Simulation summary

amorphous indium zinc oxide with an atomic In:Zn ratio of 1:2, O atom (bonded to 1 In and 3 Zn; 3.98 Å from the defect) at interstitial H (charge -1; as H on metal; nearest metals Zn at 1.7 Å, Zn at 1.8 Å, In at 2.9 Å, Zn at 3.0 Å and Zn at 3.2 Å) by DFT (r2SCAN) (remark: not checked against measurements; a learned potential made the glass; usually not the lowest form at this charge; without the cell's charged background, about 0.2 eV higher per unit of positive charge; with the core hole its sign may differ) -> initial-state O 1s binding-energy shift (relative to its element's mean in the defect-free film) 0.05 eV, initial-state O 1s binding-energy shift (relative to the same atom without the defect) -0.04 eV
a-InGaZnO (In:Ga:Zn = 5:1:6), O atom (bonded to 1 In, 1 Ga and 2 Zn; 2.96 Å from the defect) at interstitial H (charge -1; as H on metal; nearest metals In at 1.8 Å, Ga at 2.2 Å, Zn at 2.6 Å, Zn at 2.7 Å and Ga at 2.9 Å) by DFT (r2SCAN) (remark: not checked against measurements; a learned potential made the glass; usually not the lowest form at this charge; without the cell's charged background, about 0.2 eV higher per unit of positive charge; with the core hole its sign may differ) -> initial-state O 1s binding-energy shift (relative to its element's mean in the defect-free film) 0.92 eV, initial-state O 1s binding-energy shift (relative to the same atom without the defect) 0.03 eV
amorphous indium zinc oxide with an atomic In:Zn ratio of 1:5, O atom (bonded to 4 Zn; 3.68 Å from the defect) at interstitial H (charge -1; as H on metal; nearest metals Zn at 1.7 Å, Zn at 1.8 Å, Zn at 2.2 Å, Zn at 2.7 Å and Zn at 2.7 Å) by DFT (r2SCAN) (remark: not checked against measurements; a learned potential made the glass; usually not the lowest form at this charge; without the cell's charged background, about 0.2 eV higher per unit of positive charge; with the core hole its sign may differ) -> initial-state O 1s binding-energy shift (relative to its element's mean in the defect-free film) -0.25 eV, initial-state O 1s binding-energy shift (relative to the same atom without the defect) -0.10 eV
amorphous In-Ga oxide (In:Ga = 1:2), O atom (bonded to 3 Ga; 2.16 Å from the defect) at an O vacancy (charge +2; the missing O was bonded to 1 In and 2 Ga; nearest metals Ga at 1.7 Å, Ga at 2.0 Å, In at 2.5 Å, Ga at 3.0 Å and Ga at 3.0 Å) by DFT (r2SCAN) (remark: not checked against measurements; a learned potential made the glass; without the cell's charged background, about 0.2 eV higher per unit of positive charge; with the core hole its sign may differ) -> initial-state O 1s binding-energy shift (relative to its element's mean in the defect-free film) -0.10 eV, initial-state O 1s binding-energy shift (relative to the same atom without the defect) 0.50 eV